{"compound": "Ru(10-11) with adsorbed CH2CCH2", "method": "r²SCAN+rVV10//rev-vdW-DF2", "remark": "the same calculation in rev-vdW-DF2 missed its lab check on binding energies", "Gibbs adsorption energy within the harmonic approximation at 200 °C and 10 Pa [eV]": -2.01, "Gibbs adsorption energy within the harmonic approximation at 300 °C and 10 Pa [eV]": -1.73, "Gibbs adsorption energy within the harmonic approximation at 400 °C and 10 Pa [eV]": -1.46}
{"compound": "reduced-density amorphous SiO2", "system": "one CO2 molecule, at the bottleneck of one simulation cell, within a ring of 9 Si and 9 O, centered 2.34 Å from the nearest atom of the unperturbed glass, shortest contact C···O 2.56 Å", "method": "r²SCAN+rVV10", "remark": "not checked against measurements; the glass is a bond-switching model", "permeation barrier (highest point on the lowest-barrier path through the glass, relative to the free gas) [eV]": 0.35, "diffusion barrier (highest point on the lowest-barrier path through the glass, relative to the lowest-energy site) [eV]": 0.78, "ZPE correction to the permeation barrier [eV]": 0.04}
{"compound": "IGZO (InGaZnO4)", "space_group": "P2/m, monoclinic", "system": "Va_Ga center, ordered cation arrangement, net magnetization 0 μB (q = -1), 1 μB (q = -2), local-minimum rather than ground-state structure for q = -1", "method": "r²SCAN", "remark": "one charge is never the lowest (negative U); the same atoms are lower as another defect; a lower electronic state was found; less sure for a partly filled level; such energies were too low in their lab check", "Eem^vert (e⁻ capture, initial q = -1) [eV]": 1.06, "optical ionization energy (vertical) for electron detrapping from charge -2 [eV]": 1.69, "vertical transition energy for radiative hole capture, initial charge state -2 [eV]": 0.11, "vertical photoionisation energy for hole release from charge state -1 [eV]": 0.74}
{"compound": "diamond cubic Si", "space_group": "Fd-3m", "system": "Se on Si's site, net spin 1 μB at charge +1 and 0 μB at charge 0", "method": "HSE06 + one-dimensional multiphonon theory", "remark": "from an extrapolated curve; other routes probably dominate; such values missed their lab check badly, and real capture can be far faster", "electron capture cross section by direct multiphonon emission at room temperature for the defect in charge state +1 [cm²]": 8.6e-17, "electron capture cross section by direct multiphonon emission at 150 K for the defect in charge state +1 [cm²]": 6.3e-17, "electron capture cross section by direct multiphonon emission at 450 K for the defect in charge state +1 [cm²]": 1.5e-16, "electron capture coefficient Cn at room temperature by direct multiphonon capture, initial charge state +1 [cm³/s]": 1.8e-09, "activation energy of the electron capture cross-section near 300 K, charge state +1 [eV]": 0.03}
{"compound": "bare monoclinic HfO2(-111) substrate", "system": "ordered monolayer of the phosphonic acid C11H25O3P (R-PO(OH)2 → RPO3H* + H*, R = undecyl, H* on a surface anion)", "method": "optB88-vdW on rev-vdW-DF2 geometries", "remark": "this kind of calculation missed its lab check; at one density or more, a proton has passed between the heads, so the equation gives their average form; at one density or more, protons moved, so the layer isn't quite the equation's product", "more stable of the coverages 2.29 and 4.58 by energy per molecule [molecules/nm²]": 2.29}